Computed values

Ge1 La1 Ru2 Si1 [I4mm], (100) surface plane, 6.3 Å slab | r²SCAN | surface energy 2.02 J/m²
Pt<sub>3</sub>Te<sub>2</sub> (platinum telluride) [R32], (10-11) surface plane, 14.1 Å slab | HSE06 (remark: doubtful: it includes the strain energy of another functional's geometry) | surface energy 0.59 J/m²
intermetallic Sr<sub>2</sub>AgGa [Amm2], (010) surface plane, 4.5 Å slab | PBEsol | surface energy 0.58 J/m²
UCdO4 [Cmmm], (010) surface, 3.5 Å film | PBEsol | surface energy 0.36 J/m²
Al4PAs2Sb [I-42m], (100) surface, 14.4 Å film | PBEsol+D3(BJ) (remark: doubtful: it includes the strain energy of another functional's geometry) | surface energy 1.31 J/m²
intermetallic Sr<sub>2</sub>PdIn<sub>2</sub>Sn<sub>4</sub> [I4/mmm], (101) surface plane, 5.7 Å slab | PBEsol | surface energy 0.56 J/m²
Mg2 S4 Te1 Zn3 [R3m], (11-20) surface plane, 3.9 Å slab | HSE06 | surface energy 0.24 J/m²
intermetallic MnSn [P6/mmm], (10-10) surface plane, 7.7 Å slab | PET-OMat-S (machine-learned potential) | surface energy 1.03 J/m²
Nb<sub>2</sub>Mo<sub>3</sub>Si<sub>10</sub> (niobium molybdenum silicide) [Fmmm], (001) surface plane, 11.4 Å slab | TM (remark: doubtful: it includes the strain energy of another functional's geometry) | surface energy 2.42 J/m²
intermetallic CaBi [P6<sub>3</sub>/mmc], (10-10) surface plane, 12.6 Å slab | PBEsol | surface energy 0.55 J/m²
LaAuAs (lanthanum gold arsenide) [P6<sub>3</sub>/mmc], (11-20) surface plane, 8.8 Å slab | PBEsol | surface energy 0.98 J/m²
intermetallic TiV<sub>6</sub>Mo<sub>5</sub> [Cmmm], (010) surface plane, 19.4 Å slab | HSE06 (remark: doubtful: it includes the strain energy of another functional's geometry) | surface energy 2.88 J/m²